Crystal & Symmetry & System & Method & Remark & Result \\
\hline
non-crystalline In–Ga–Zn oxide with [In]:[Ga]:[Zn] = 1:1:4 & - & Ga atom (bonded to 4 O; 3.92 Å from the defect) at an O vacancy (charge 0; the missing O was bonded to 1 In, 1 Ga and 1 Zn; nearest metals Ga at 1.4 Å, In at 1.8 Å, Zn at 2.5 Å, In at 3.5 Å and In at 3.5 Å) & HSE06 on r²SCAN geometries & such values missed their lab check; a learned potential made the glass; the sign means little, as η is near 1 & ⁷¹Ga QCC (C_Q) 12.3 MHz \\
H-terminated GaP(001)-(2×2) & - & reaction InCH3(g) → InCH3* (adsorption of a growth species), one H on each dimer, 1.18 nm² cell & r²SCAN+rVV10 & - & change in the cell's outward dipole (with the molecule adsorbed, from the slab before adsorption) -0.02 e Å \\
ZnO (space group P63mc) with 2.08% F occupancy of the O sites (8.8×10²⁰ F atoms per cm³) & - & periodically repeated neutral dopants, lattice constants fixed at the undoped r2SCAN values, no SOC & LAK on r²SCAN geometries & not checked against measurements & Fermi level relative to the conduction band minimum of the undoped host at the same electron concentration with a jellium background 1.026 eV \\
monoclinic Ga2O3 & - & Ga-site As, Ga_oct site, defect charge +2 & DFT (r2SCAN) & - & interatomic distance r between As and its 5th–6th closest O atoms 1.91 angstrom; radial spring constant between arsenic and the 5th to 6th closest oxygen atoms 3.2 eV/Å² \\
reactant complex of the gas-phase reaction Ru(tmm)(CO)2 + SiH(OSiH3)3 → RuH(Si(OSiH3)3)(tmm)(CO)2 & - & singlet; second reactant: a molecular model of a hydride; surface modeled: silica; tmm: trimethylenemethane & ωB97X-D3(BJ) & - & hydrogen–silicon distance for the bond that the reaction cleaves 1.47 angstrom; Mayer bond order of the H–Si bond broken in the reaction 0.98; Ru-H internuclear distance for the bond formed in going from reactants to products 4.65 angstrom; Mayer bond order (MBO) of the Ru–H bond created during the reaction 0.00; Ru-Si internuclear distance for the bond formed in going from reactants to products 4.49 angstrom; Mayer bond order (MBO) of the Ru–Si bond created during the reaction 0.00 \\
PHF → PF + H (gas phase) & - & - & B2GP-PLYP-D3(BJ)//ωB97X-D3(BJ) & not checked against measurements & bond cleavage energy at 0 K 2.99 eV \\
gas-phase reaction C6H5NH2 + SiCl(OSiH3)3 → HCl + Si(OSiH3)3(NHC6H5) & - & second reactant: a molecular model of a chloride; surface modeled: silica & ωB97X-D3(BJ) & - & entropy of the singlet transition state for step 1 of 2 relative to the separated reactants at 298 K and 1 bar -241.1 J/(mol K); ZPE correction to the TS enthalpy relative to the isolated reactants (singlet surface, step 1 of 2) 13.1 kJ/mol \\
Zn2SnO4 & P4122 & B on Zn's site, on the 4a site with 6 O neighbours at a mean 2.13 Å & DFT (r2SCAN) & - & shortest B–O bond length, q = +1 1.39 angstrom; distance of the B atom from the lattice site, charge +1 0.96 angstrom \\
gas-phase dissociative electron attachment e⁻ + AgMe → Ag⁻ + CH3 & - & - & r²SCAN-D4//ωB97X-D3(BJ) & not checked against measurements & 0 K thermochemical threshold energy 0.52 eV \\
non-crystalline In–Ga–Zn oxide with [In]:[Ga]:[Zn] = 1:2:1 & - & O atom (bonded to 1 In and 2 Ga at 1.88 to 2.11 Å), quenched structure 2, no defects & r²SCAN with semicore states & such values missed their lab check; a learned potential made the glass & oxygen-17 quadrupolar coupling C_Q 4.26 MHz \\
CH3CH2C_ads → CH3CHC_ads + H_ads on silicon-terminated Mo3Si(110) & - & - & r²SCAN+rVV10//rev-vdW-DF2 & not checked against measurements & surface reaction energy ΔE, each adsorbate in its own cell 0.19 eV \\
CH3CH(CH3)CH2CH(CH3)CH3 adsorbed on Ru(0001) & - & - & r²SCAN+rVV10//rev-vdW-DF2 & the same calculation in rev-vdW-DF2 missed its lab check & adsorbate binding energy (negative = attractive) -0.98 eV; formation energy (reference species: CH4(g), H2(g)) 3.27 eV \\